| Compound | System | Method | Remark | Stable charge across the gap of amorphous InGaZnO4 [e] |
|---|---|---|---|---|
| an O vacancy with added F near the interface of amorphous SiO2 on amorphous InGaZnO4 | 2.2 Å into the amorphous InGaZnO4 from interface 2 | r2SCAN | one site in one model; shallow levels aren't counted | 1 |